Calculated properties

Task: estimate the r2SCAN with HSE06 band edges result for a missing Y atom (v_Y) in scheelite-type YTaO4 (remark: further charges may be stable).
Answer: spectral width of the emission at T = 300 K (e⁻ capture, initial q = -2) 0.76 eV

Q: What does r2SCAN with HSE06 band edges give for a F-on-O substitution (F_O) in monoclinic Bi6HfO8(PO4)2 in C2 (site 2b at 0 0.76 0.5)?
A: The luminescence band width at 300 K for capture of a hole by the defect with charge 0 is 0.67 eV.